First-principles data

- AlCl3 adsorbed on Al-terminated Al3Ti(110) precovered with 8.6 Br per nm², 1.4 nm² cell: rev-vdW-DF2 (remark: the surface itself rearranges; the layer has a lower arrangement that the search missed; may include a further rebuilding of the surface) longest Al-Cl bond length in the adsorbate 2.13 Å